Computed values

Crystal & System & Theory & Remark & Result \\
\hline
oxidation of the Si-H bond of SiH(GeH$_3$)$_2$-H (SiGe cluster model) by H$_2$O$_2$(aq) with F⁻(aq) & nonconcerted oxidation, 3 additional explicit H₂O, 1 M preformed etchant complex & ωB97M-V/C-PCM//B3LYP-D4 & this method missed its lab check & Gibbs energy of the reactant complex relative to the separated reactants (25 °C) 32.4 kJ/mol; Gibbs energy of the first transition state relative to the separated reactants (Si-O forms and 2 H transfers, 25 °C) 75.3 kJ/mol; Gibbs energy of the intermediate relative to the separated reactants (adduct, 25 °C) 64.2 kJ/mol; Gibbs energy of the second transition state relative to the separated reactants (H-O forms, Si-H breaks, O-O breaks and H transfer, 25 °C) 124.7 kJ/mol; Gibbs energy of the product complex relative to the separated reactants (25 °C) -385.2 kJ/mol \\
reaction Zr(CH3)2Cp2* → Zr(CH3)Cp2* + CH3* on Al-terminated D023-ZrAl3(110) & - & r2SCAN+rVV10//rev-vdW-DF2 & the same calculation in rev-vdW-DF2 missed its lab check; the barrier may be too low, as DFT didn't follow the whole path; the barrier may be far too high, as the path may not begin at the reactant's lowest pose & activation barrier from the adsorbed reactant 0.60 eV; energy of the transition state relative to the gas-phase reactant -0.25 eV \\